DFT results

Compound & System & Method & Remark & Result \\
\hline
α-cristobalite SiO2(101) with 4.9 single silanols per nm² & band of the Hf-Cl stretch of Cl bonded to Hf (2 modes per cell) at the reacting site after the step O-HfCl3* + H2S → O-HfCl2(SH)* + HCl (earlier: HfCl4 binds at O-H and loses Cl as HCl), 1.6 nm² cell & rev-vdW-DF2 & the product may have lower forms & mean bond length ⟨r⟩ of the stretching bonds 2.350 Å \\
H-terminated Si(110) (apart from the reaction site) & band of the Ge-Cl stretch of Cl bonded to Ge (mixed with the motion of the slab's own bonds; one mode per cell) at the reacting site after the step SiH2Cl2(g) → SiH2Cl* + Cl* (at two bonded surface atoms (bare Ge and bare Ge)), cell area 1.3 nm² & r2SCAN+rVV10 & the product may have lower forms & mean bond length ⟨r⟩ of the stretching bonds 2.208 Å; interatomic force constant along the bond axis, from the Cartesian Hessian 10.4 eV/Å² \\
β-Si3N4(0001) surface terminated with 6.0 NH2 and 6.0 NH per nm² & band of the antisymmetric N-H stretch of hydrogen-bonded NH2 bonded to Si (the higher in wavenumber of 2 such; one mode per cell) at the reacting site after the step N-MoF5* + N2H4 → N-MoF4(NHNH2)* + HF (earlier: MoF6 binds at N-H and loses F as HF; one surface proton had also moved), cell area 1.5 nm² & r2SCAN+rVV10 & the product may have lower forms & mean bond length ⟨r⟩ of the stretching bonds 1.006 Å; interatomic force constant along the bond axis, from the Cartesian Hessian 43.4 eV/Å²; d(H···N) 2.33 Å \\